DFT results

## CaFeNiSi$_2$(100) [No. 119], 5.8 Å slab
WC results
electronic density of states near the Fermi level (within about 0.2 eV): 0.660 states/eV per atom
spin polarization near E$_F$: -23.27 %
largest on-site spin moment: 2.023 μB

## AgCu$_6$(11$\bar{2}$0) [No. 148], 10.2 Å slab
TM results
electronic density of states near the Fermi level (within about 0.2 eV): 0.341 states/eV per atom

## BaMgAu$_2$Zn$_2$(10$\bar{1}$0) [No. 164], 11.7 Å slab
HISS results
remark: doubtful
electronic density of states near the Fermi level (within about 0.2 eV): 0.374 states/eV per atom

## Hf$_3$TaMn$_4$(110) [No. 123], 4.4 Å slab
r2SCAN results
electronic density of states near the Fermi level (within about 0.2 eV): 1.021 states/eV per atom
spin polarization near E$_F$: -24.63 %
largest on-site spin moment: 3.284 μB

## Ni$_5$Zn$_2$As(100) [No. 139], 3.6 Å slab
r2SCAN results
electronic density of states near the Fermi level (within about 0.2 eV): 1.057 states/eV per atom

## CoPdAu$_2$Sn$_4$(010) [No. 12], 6.2 Å slab
HSE06 results
electronic density of states near the Fermi level (within about 0.2 eV): 0.344 states/eV per atom

## Sr$_2$Ag(101) [No. 140], 10.5 Å slab
PBEsol results
electronic density of states near the Fermi level (within about 0.2 eV): 0.863 states/eV per atom

## Au$_5$AgZn$_4$(110) [No. 123], 4.3 Å slab
HSE06 results
electronic density of states near the Fermi level (within about 0.2 eV): 0.291 states/eV per atom

## V$_6$Ga$_2$C [No. 139]
LDA results
electronic density of states near the Fermi level (within about 0.2 eV): 0.850 states/eV per atom

## Hf3Au2CuAl3 [P-62m], (10-10) surface, 17.5 Å film
optPBE-vdW results
electronic density of states near the Fermi level (within about 0.2 eV): 0.545 states/eV per atom

## HgSbAs [P3m1]
r2SCAN results
electronic density of states near the Fermi level (within about 0.2 eV): 0.250 states/eV per atom
Fermi-surface average of v$_F$: 8.031 10⁵ m/s

## TiVAs(100) [No. 129], 8.9 Å slab
r2SCAN+D3(BJ)+SOC results
electronic density of states near the Fermi level (within about 0.2 eV): 0.722 states/eV per atom